## a-InGaZnO4 (cooling rate 270 K/ps), Ga atom (bonded to 4 O; 3.22 Å from the defect) at an O vacancy (charge +2; the missing O was bonded to 2 In and 1 Ga; nearest metals In at 2.6 Å, In at 2.6 Å, Zn at 2.8 Å, In at 2.9 Å and Ga at 3.1 Å)
HSE06 on r²SCAN geometries results
remark: such values missed their lab check; a learned potential made the glass; the sign means little, as η is near 1
⁷¹Ga QCC (C_Q): -24.9 MHz